YSc2Al2N5 (space group R3m), R3m order with 30% unlike pairs / PBEsol / formation energy -1.63 eV/atom
Cd6SnSe7 (space group #139) / rev-vdW-DF2 (remark: doubtful: it includes the strain energy of another functional's geometry) / formation energy -0.49 eV/atom
TiYAl2O6 (space group #155) / PBE (remark: doubtful: it includes the strain energy of another functional's geometry) / formation energy -2.91 eV/atom
MoFeNi2 (space group #47) / MACE-MPA-0 (machine-learned potential) / formation energy 0.03 eV/atom